[DFT-HSE06] K₃SbSe₄ in I-43m, No. 217: theoretical E_gap = 2.38 eV
[G0W0 with spin-orbit coupling] Tl₃CsF₄ in Pmc2₁, No. 26: theoretical E_gap = 5.07 eV
[r2SCAN+rVV10] SnInTe in R-3m, No. 166: theoretical E_gap = 0.09 eV
[DFT-r2SCAN] MnNiS₂ in P6₃mc, No. 186: theoretical E_gap = 0.60 eV